Simulation summary

Gold substituting for copper in Y2ScNiCu2Al3 [Amm2] (1 out of 8) was studied in HSE06 hybrid DFT, where its substitution energy equals -1.29 eV.